{"compound": "stannite Ag2ZnSnS4", "system": "+1.8% shear strain between [110] and [001]", "method": "DFT (PBE)", "remark": "without LO-TO splitting", "highest-frequency Γ mode without LO–TO splitting [1/cm]": 315}
{"compound": "GeSc4Te7", "space_group": "P-3m1", "method": "vdW-DF", "atomic volume [Å^3/atom]": 32}
{"compound": "NaCl-type CeO", "method": "DFT (PBEsol)", "bulk modulus B0 [GPa]": 168}
{"compound": "tetragonal Al2 Mo1", "space_group": "P4/mmm", "method": "TPSS", "mean density of states in a window of roughly ±0.4 eV centred on EF [states/eV per atom]": 0.448}